Calculated properties

When ordered PtAl₀.₅Ga₀.₅Ge [No. 115] is calculated with DFT-r2SCAN, the density is 9.974 g/cm³, the average nearest-neighbor distance is 2.568 Å, the average nearest-neighbor distance around Ga (CN = 4) is 2.599 Å and the average nearest-neighbor distance around Al (CN = 4) is 2.553 Å.
We ran DFT-r2SCAN on SrPbFeBiO6 [F-43m] (remark: not the ground state; doubtful: the run may have ended in a false, metastable or unconverged electronic or spin state) and found that its density is 8.036 g/cm³, its average nearest-neighbor distance is 2.111 Å, its cell length a is 8.153 Å and its average distance from the Bi site to its 6 nearest neighbors is 2.200 Å.